{"formula": "single Ti atom on suspended single-layer 1T-HfS2 with one V_S in the top face", "case": "at its adsorption site for approach from above, sheet supercell of 47 atoms", "xc": "HSE06+rVV10 on r2SCAN+rVV10 geometries", "energy of the highest occupied state referenced to the atom-side vacuum level [eV]": -4.79, "LUMO level, with the atom-side vacuum level as zero [eV]": -4.43}
{"formula": "Si4O5N2/Si(001) interface", "case": "Si dangling bond (backed by three Si, a model of the Pb1 centre) with added O near the interface, at a depth of 1.1 Å in the Si from interface 2", "xc": "HSE06", "remark": "one site in one model; a metastable level; a lower structure may be missing; the passivant also bonds to other atoms; a nearby site is lower; a lower state of another sort isn't counted; includes a wider rearrangement of the stack; this method missed its lab check", "Fermi energy relative to the Si VBM at which charge states +1 and 0 are equally stable [eV]": 0.18}
{"formula": "TiN", "sg": "Fm-3m", "case": "Zn migration by the vacancy mechanism, on N's site, paired with a vacancy of N", "xc": "PBEsol on r2SCAN geometries", "remark": "not checked against measurements", "solute–vacancy binding energy (positive = attractive) [eV]": -0.04}
{"formula": "CH3C(CH)(CH3)NH2* on Rh(111)", "xc": "rev-vdW-DF2", "nearest-neighbour C_ads–Rh_surf distance [angstrom]": 2.04, "nearest-neighbour N_ads–Rh_surf distance [angstrom]": 2.12, "r(C–C) within the adsorbate [angstrom]": 1.53, "intramolecular C–N bond length of the adsorbed species [angstrom]": 1.51}
{"formula": "Si3N4 with an amorphous structure", "case": "one Ne atom, bottleneck of one cell, ring atoms: 5 Si and 5 N, center to nearest atom of unperturbed glass: 1.28 Å, shortest contact: 2.08 Å for Ne–Si", "xc": "rev-vdW-DF2 on r2SCAN+rVV10 geometries", "remark": "not checked against measurements; a learned potential made the glass; bonds of the glass change", "overall permeation barrier along the optimal minimum-energy path (MEP) through the glass, referenced to the isolated gas species [eV]": 4.55, "activation energy for diffusion, from the most stable site to the top of the easiest path through the glass [eV]": 4.34}
{"formula": "TiSi2", "sg": "Fddd", "case": "Cl migration by the interstitial mechanism, at rest Cl takes a site of Si and pushes that atom out, with a the shortest axis and c the longest, in the slowest direction, along [010]", "xc": "RPBE + harmonic transition-state theory on rescaled r2SCAN geometries and vibrations", "remark": "not checked against measurements; most of the impurity would be trapped at vacancies, so a measured diffusivity would be lower", "log10 of the diffusion coefficient in m²/s at 100 °C": -25.9, "log10 of the diffusion coefficient in m²/s at 400 °C": -17.3, "log10 of the diffusion coefficient in m²/s at 800 °C": -13.3, "Arrhenius activation energy Ea of diffusion at 400 °C [eV]": 1.42, "log10 of the diffusion pre-exponential factor D0 (m²/s) at 400 °C": -6.7}
{"formula": "indium gallium zinc oxide", "sg": "P2/m", "case": "vacancy-N pair (V_In–N_O), Ga and Zn ordered in rows, charge +2, C1 symmetry, local vibrational mode: the 3rd highest of 3", "xc": "r2SCAN", "fractional contribution to the kinetic energy of the mode from one oxygen atom located 1.26 Å from the defect nitrogen": 0.43, "fractional contribution to the kinetic energy of the mode from one oxygen atom located 1.27 Å from the defect nitrogen": 0.41, "mode kinetic energy fraction on the defect N": 0.16}
{"formula": "HfCp(NMe2)3 adsorbed on bare bixbyite In2O3(111)", "case": "coverage 0.56 per nm², reacted: split into HfC11H22N3 (on O) and H (on O), 1 C-H bond opened", "xc": "rev-vdW-DF2//r2SCAN+rVV10", "remark": "not checked against measurements; electrons probably enter the slab's conduction band, so it's sensitive to the cell and method; other products may be lower", "reactive chemisorption energy, gas-phase reference (negative = exothermic) [eV]": -2.00}
{"formula": "gaseous Ni(CO)2(NH3)", "case": "name: amminedicarbonylnickel", "xc": "binary-encounter-Bethe (BEB) theory on Hartree-Fock orbitals with an ωB97M-V threshold", "remark": "not checked against measurements; its ionization threshold is unsure; Hartree-Fock's electronic state may differ from DFT's", "electron-impact ionisation rate coefficient for Maxwellian electrons at kT = 2 eV [m³/s]": 4e-16, "electron-impact ionisation rate coefficient for Maxwellian electrons at kT = 3 eV [m³/s]": 2.2e-15, "electron-impact ionisation rate coefficient for Maxwellian electrons at kT = 5 eV [m³/s]": 1.2e-14, "electron-impact ionisation rate coefficient for Maxwellian electrons at kT = 10 eV [m³/s]": 6.4e-14}
{"formula": "Si(100)-(2×1), with one H on each dimer atom", "case": "etch step (*Ge)2(*GeH)SiH + HCl(g) → (*Ge)(*GeH)SiHCl + *GeH (HCl breaking the Si-Ge back bond; Ge in place of three of the site's Si neighbours), 1.18 nm² cell", "xc": "rev-vdW-DF2//r2SCAN+rVV10", "remark": "not checked against measurements", "energy of adsorption before the reaction step (negative if bound) [eV]": -0.17, "product energy relative to the isolated reactants, at the most favourable site found [eV]": -0.09}
{"formula": "tantalum heminitride", "sg": "P-31m", "case": "Mo diffusion via vacancies, on the Ta sublattice, in a pair with one Ta vacancy", "xc": "HSE06 on r2SCAN geometries", "remark": "not checked against measurements; a hybrid on so coarse a k-mesh is unreliable in a metal; activation energies built on it missed their lab check", "migration barrier within the (001) plane [eV]": 3.83}
{"formula": "bare, unpassivated NiSi(010) (space group No. 62, Pnma setting, b shortest)", "case": "Cl atom (bonded to Si, and to Si of the surface) of intact adsorbed SiCl4, surface coverage 0.89 nm⁻²", "xc": "PBEsol ΔSCF on r2SCAN+rVV10 geometries", "remark": "its lab check passed, but had no case like this; the thin slab distorts; the surface is metastable, as it has a lower form; at best metastable, as a reacted form is lower", "EB(Cl 2p3/2) (EF = 0, calibrated to one experimental line) [eV]": 199.65}
{"formula": "gaseous GeEt", "case": "name: ethylgermanium", "xc": "CCSD(T)//ωB97X-D3(BJ)", "remark": "not checked against measurements", "ionization energy without geometry relaxation [eV]": 6.99, "adiabatic ionisation potential (AIP) [eV]": 6.87, "EA_v [eV]": 0.85, "adiabatic electron affinity EA_ad [eV]": 0.89, "VDE of the anion [eV]": 0.93}
{"formula": "substitutional Cu at the Al site 2.7 Å below the Al-terminated γ-TiAl(110) surface", "case": "orientation given in four-atom-cell notation", "xc": "rev-vdW-DF2", "signed vertical distance of Cu above the clean slab's top atoms [angstrom]": -2.79, "deviation of the copper atom from the regular lattice position [angstrom]": 0.06, "d_min(Cu–Al) [angstrom]": 2.68, "d_min(Cu–Ti) [angstrom]": 2.82, "net Bader charge of Cu [e]": -1.17, "maximum host-atom displacement Δr_max [angstrom]": 0.11}
{"formula": "amorphous In-Ga-Zn-O (In:Ga:Zn = 5:1:3)", "case": "O atom (bonded to 3 In; 3.47 Å from the defect) at an O vacancy (charge 0; the missing O was bonded to 3 In; nearest metals In at 2.0 Å, Zn at 2.2 Å, In at 2.4 Å, In at 2.5 Å and In at 2.9 Å)", "xc": "HSE06 on r2SCAN geometries", "remark": "such values missed their lab check; a learned potential made the glass; the structure isn't a minimum in HSE06; it may ionize in a larger cell", "¹⁷O quadrupolar coupling constant C_Q [MHz]": 4.94}
{"formula": "Ni(OH) + OH dissociation channel of the isolated Ni(OH)2 molecule", "xc": "B2GP-PLYP-D3(BJ)//ωB97X-D3(BJ)", "remark": "not checked against measurements; spin-contaminated; an electronic state is unsure", "bond dissociation energy at 0 K [eV]": 4.43}
{"formula": "zinc-blende GaP", "sg": "F-43m", "case": "interstitial Ga, in its lowest form at each charge", "xc": "DD-r2SCAN", "remark": "not checked against measurements", "(+/2+) charge transition level above the VBM [eV]": 0.59, "pressure coefficient of the energy separation from the VBM up to the (+2/+1) level [meV/GPa]": -18, "rate of change with pressure of EC − ET for the (+2/+1) level [meV/GPa]": 1}
{"formula": "Mn–Bi pair (neutral atoms, isolated)", "case": "spin treatment: unrestricted, state: lowest found", "xc": "scalar-relativistic r2SCAN", "expectation value of the S² operator with the atoms 1.4 Å apart": 12.01, "expectation value of the S² operator with the atoms 1.5 Å apart": 12.01, "expectation value of the S² operator with the atoms 1.6 Å apart": 12.02, "expectation value of the S² operator with the atoms 1.8 Å apart": 6.41, "expectation value of the S² operator with the atoms 2 Å apart": 6.63, "expectation value of the S² operator with the atoms 2.2 Å apart": 6.84}
{"formula": "dipalladium silicide", "sg": "P-62m", "case": "Pd-rich by 0.2 at.%", "xc": "r2SCAN + dilute-defect thermodynamics", "remark": "this method missed its lab check on diffusion in compounds; the crystal distorts easily, so it may depend on the cell", "effective activation energy for Pd-vacancy-mediated diffusion in the basal plane at 300 °C (formation + migration) [eV]": 2.32, "Q_eff (E_f + Em) for diffusion via Pd interstitials, ⊥ c, 300 °C [eV]": 0.44}
{"formula": "gaseous PMe2(SMe)", "case": "name: (methanethiolato)dimethylphosphine", "xc": "ωB97M-V//ωB97X-D3(BJ)", "E(cation, optimized) − E(cation, neutral geometry) [eV]": -0.76}
{"formula": "OH-terminated α-cristobalite SiO2(101) bearing 4.9 single Si–OH groups per square nanometer", "case": "C atom (in C2H7O3Si; bonded to 3 H and O; one of 2 alike) of the adsorbed product of the step O-Si(nPr)(OMe)2* + H2O → O-Si(OH)(OMe)2* + C3H8 (earlier: Si(nPr)(OMe)3 binds at O-H and loses OMe as MeOH), surface coverage 0.61 nm⁻²", "xc": "PBEsol ΔSCF on r2SCAN+rVV10 geometries", "remark": "its lab check passed, but had no case like this; the product may have lower forms", "C 1s core-electron binding energy (CEBE) from the adsorbate-free substrate's vacuum level on a scale anchored to one measured line [eV]": 292.04}
{"formula": "(-111)-oriented monoclinic HfO2 after surface hydroxylation (2.3 × 10¹⁴ terminal and 2.3 × 10¹⁴ bridging OH groups/cm²)", "case": "surface Hf atom (bonded to 6 O, and to O of the adsorbate; 1.6 Å below the adsorbate-free surface's top heavy atom; one of 3 alike) beside intact adsorbed W(CO)6, surface coverage 0.76 nm⁻²", "xc": "PBEsol ΔSCF on r2SCAN+rVV10 geometries", "remark": "its lab check passed, but had no case like this; a bond of the surface opens; less sure for a transition metal in a compound", "ΔEB(Hf 4f7/2) relative to the substrate line [eV]": 0.07}
{"formula": "the reaction Sc(CH3NC(CH3)NCH2)* → Sc* + CH3NC(CH3)NCH2* on Al/Sc-terminated Al3Sc(111) precovered with 12.1 N per nm²", "case": "1.16 nm² cell", "xc": "RPBE//rev-vdW-DF2", "remark": "this method puts whole depositions too far uphill; the surface itself rearranges; the layer rearranges into a lower form than its reference; the layer rearranges into a higher form than its reference, and a lower one may exist; the layer has a lower arrangement that the search missed; may include a further rebuilding of the surface", "reaction energy E_rxn, non-interacting separate adsorbates [eV]": -0.02}
{"formula": "polar orthorhombic (Pca21) HfO2 with Ca on 3.12% of the cation sites and compensating vacancies on 1.56% of the O sites", "case": "(111) film at +2% biaxial strain, one quasi-random Hf31CaO63 cell", "xc": "r2SCAN+rVV10", "effective coordination number of Ca": 5.9, "mean Ca bond length [angstrom]": 2.313, "effective coordination number of Hf": 6.6, "mean Hf bond length [angstrom]": 2.137, "effective coordination number of O": 3.4, "mean O bond length [angstrom]": 2.140}